HSE06 predicts that a missing O atom near the SiO2-on-4H-SiC interface on the polar faces (model 3) (0.6 Å into the amorphous SiO2 from interface 2, the C face, (000-1), of 4H-SiC against SiO2, total charge 0, reaction: Si-C + HF → Si-F + H-C) (remark: one path at one site in one model; an end point may not be fully relaxed; may include a change elsewhere in the stack; not checked against measurements) has an energy of the initial state relative to the neutral site alone and HF in the gas of 0.05 eV, an energy of the transition state relative to the neutral site alone and HF in the gas of 2.62 eV and an energy of the final state relative to the neutral site alone and HF in the gas of -0.71 eV.
r²SCAN gives a regular Si–N bond in the interfacial region of Si3N4 on Si(001) (0.5 Å into the Si from interface 1, total charge 0, reaction: among the atoms of Si-N + HF, a step that breaks F-H and forms Si-F and N-H) (remark: one path at one site in one model; not checked against measurements) an energy of the initial state relative to the neutral site alone and HF in the gas of -0.05 eV and an energy of the final state relative to the neutral site alone and HF in the gas of -0.19 eV.
HSE06 gives a missing O atom near the interface of SiO2 on a relaxed Si0.25Ge0.75(001) substrate (0.1 Å into the Si0.25Ge0.75 from interface 1, total charge 0, reaction: Si-Si + HF → Si-F + H-Si) (remark: one path at one site in one model; an end point may not be fully relaxed; not checked against measurements) an energy of the initial state relative to the neutral site alone and HF in the gas of 0.02 eV, an energy of the transition state relative to the neutral site alone and HF in the gas of 1.93 eV and an energy of the final state relative to the neutral site alone and HF in the gas of 0.12 eV.